Computed values

crystal & symmetry & system & functional & result \\
\hline
perovskite GdScO$_{3}$ & - & uniaxial [010] strain of +1.6% & PBEsol & reciprocal of the direction-averaged inverse hole effective mass 1.041 m_e; largest single-site spin moment (m$_{max}$) 6.782 μB; total energy per atom referenced to zero strain 1.513 meV atom⁻¹; uniaxial normal stress (compression negative) 2.632 GPa \\
orthorhombic ScTaGa$_{2}$As$_{2}$ & F222, #22 & - & PBEsol & electronic DOS in a window of about ±0.2 eV centered on the Fermi energy 0.399 states/eV per atom \\
Pt3TeSSe4 & - & sheet, uniaxially strained by +0.8% along a shortest lattice vector & PBE & total energy per atom referenced to zero strain 0.439 meV atom⁻¹; σ$_{2D}$ (uniaxial, tensile positive) 0.520 N/m \\
rhombohedral YAlN$_{2}$ & R$\bar{3}$m, #166 & - & SCAN & reciprocal of the direction-averaged inverse hole effective mass 0.471 m_e \\